First-principles data

Formula & Space group & Functional & Remark & Result \\
\hline
(H3O)2GeF6·2H2O & P21/c & DFT-HSE06 & - & computed least direct gap 7.90 eV; computed band gap with spin-orbit coupling 7.90 eV \\
Cl5Cs4Rb & I4/mmm, no. 139 & DFT-HSE06 & - & computed least direct gap 6.25 eV; computed band gap with spin-orbit coupling 6.16 eV \\
BiI6Nd & C2, no. 5 & DFT-HSE06 & 4f levels left out & computed least direct gap 3.66 eV \\
C10H10CrO5S & P-1, no. 2 & DFT-HSE06 & - & computed least direct gap 3.27 eV; computed band gap with spin-orbit coupling 3.24 eV \\
KBiMgI6 & P312 & r2SCAN+rVV10 & - & computed least direct gap 3.12 eV; computed band gap with spin-orbit coupling 1.96 eV \\
SrGaIrO6 & P312 & DFT-HSE06 & - & computed least direct gap 0.82 eV \\
CsGeKS2Te & C2/m, no. 12 & r2SCAN+rVV10 & - & computed least direct gap 2.02 eV; computed band gap with spin-orbit coupling 1.72 eV \\
CoO6Sr2Ta & C2/m, no. 12 & DFT-HSE06 & - & computed least direct gap 3.97 eV; computed band gap with spin-orbit coupling 3.94 eV \\
MnZrS3 & P21/m & DFT-HSE06 & - & computed least direct gap 1.34 eV \\
Cd2Cs3F9Pb & P-3m1, no. 164 & DFT-HSE06 & - & computed least direct gap 5.83 eV; computed band gap with spin-orbit coupling 4.67 eV; computed least direct gap with spin-orbit coupling 5.56 eV \\
RhSSb & P213, no. 198 & DFT-HSE06 & - & computed least direct gap 1.82 eV; computed band gap with spin-orbit coupling 1.44 eV; computed least direct gap with spin-orbit coupling 1.75 eV \\
VF4 & I4/mmm & DFT-HSE06 & - & computed least direct gap 3.87 eV \\
BrSeSi & P2/m, no. 10 & DFT-HSE06 & - & computed least direct gap 2.91 eV; computed band gap with spin-orbit coupling 2.77 eV \\
EuH6IrNa & F-43m, no. 216 & DFT-r2SCAN & - & computed least direct gap 0.16 eV; computed band gap with spin-orbit coupling 0.00 eV \\
Fe3Li2O14P4 & P21/c, no. 14 & r2SCAN+U & - & computed least direct gap 3.34 eV \\
F5FeK2 & C2/m, no. 12 & DFT-HSE06 & - & computed least direct gap 5.35 eV \\
LaTaO4 & I41/a & DFT-HSE06 & - & computed least direct gap 6.53 eV; computed band gap with spin-orbit coupling 6.35 eV; computed least direct gap with spin-orbit coupling 6.51 eV \\
Ca5UN4 & C2/m & DFT-r2SCAN & - & computed least direct gap 0.67 eV; computed band gap with spin-orbit coupling 0.63 eV \\
AlMnNiTi & F-43m, no. 216 & DFT-HSE06 & - & computed least direct gap 0.92 eV; computed band gap with spin-orbit coupling 0.48 eV; computed least direct gap with spin-orbit coupling 0.92 eV \\
P2S6Zn & C2/c, no. 15 & DFT-HSE06 & - & computed least direct gap 3.05 eV; computed band gap with spin-orbit coupling 3.05 eV \\
C14H11Cl2N & P21, no. 4 & DFT-HSE06 & - & computed least direct gap 3.06 eV; computed band gap with spin-orbit coupling 3.06 eV \\
NaLiPbBr4 & Imma & DFT-HSE06 & - & computed least direct gap 4.27 eV; computed band gap with spin-orbit coupling 3.50 eV; computed least direct gap with spin-orbit coupling 3.73 eV \\
Br8MgMn3 & R-3m, no. 166 & DFT-HSE06 & - & computed least direct gap 4.29 eV \\
Ba5F2Ga6 & P-3c1, no. 165 & DFT-HSE06 & - & computed least direct gap 1.00 eV; computed band gap with spin-orbit coupling 0.88 eV \\
MgO2V & R-3m, no. 166 & DFT-HSE06 & - & computed least direct gap 3.38 eV \\
C13H13BrN2O3 & P-1, no. 2 & DFT-HSE06 & - & computed least direct gap 5.09 eV; computed band gap with spin-orbit coupling 5.06 eV \\
GdILi2O6 & R-3, no. 148 & DFT-r2SCAN & - & computed least direct gap 3.80 eV; computed band gap with spin-orbit coupling 3.50 eV \\
C14H8Br2S2 & C2/c, no. 15 & r2SCAN+rVV10 & - & computed least direct gap 3.00 eV \\
Cs3ErO8P2 & P-3m1, no. 164 & DFT-HSE06 & 4f levels left out & computed least direct gap 6.82 eV \\
Cl4HgSn & C2/c, no. 15 & DFT-HSE06 & - & computed least direct gap 3.51 eV; computed band gap with spin-orbit coupling 3.41 eV; computed least direct gap with spin-orbit coupling 3.50 eV \\
CsNaB2Cl8 & P-3 & DFT-HSE06 & - & computed least direct gap 7.48 eV; computed band gap with spin-orbit coupling 7.44 eV \\
ORb2S3U & Immm, no. 71 & DFT-HSE06 & - & computed least direct gap 1.69 eV; computed band gap with spin-orbit coupling 1.33 eV; computed least direct gap with spin-orbit coupling 1.33 eV \\